DFT results

Task: estimate the DFT-r2SCAN result for full-Heusler AlFe₂Nb (space group #225).
Answer: specific isochoric heat capacity cv at T = 298 K 0.375 kJ/(kg K)

Q: What does r2SCAN+U give for sidorenkite (CMnNa₃O₇P)?
A: The specific isochoric heat capacity cv at T = 298 K is 0.817 kJ/(kg K).

Q: What does DFT-r2SCAN give for monoclinic CO₈Rb₃V (space group #8)?
A: The specific isochoric heat capacity cv at T = 298 K is 0.531 kJ/(kg K).

Task: estimate the r2SCAN+rVV10 result for orthorhombic CoCsScSe₃ (space group #63).
Answer: specific isochoric heat capacity cv at T = 298 K 0.301 kJ/(kg K)

Q: What does r2SCAN+U give for tetragonal K₂MnO₇V₂ (space group #113)?
A: The specific isochoric heat capacity cv at T = 298 K is 0.664 kJ/(kg K).

Task: estimate the r2SCAN+U result for ZnAlCrO4 (space group Imma).
Answer: specific isochoric heat capacity cv at T = 298 K 0.585 kJ/(kg K)

Task: estimate the r2SCAN+rVV10 result for monoclinic SrCl₂·2H₂O (space group #15).
Answer: specific isochoric heat capacity cv at T = 298 K 0.732 kJ/(kg K)

Task: estimate the DFT-r2SCAN result for monoclinic Cr₅RbS₈ (space group #12).
Answer: specific isochoric heat capacity cv at T = 298 K 0.514 kJ/(kg K)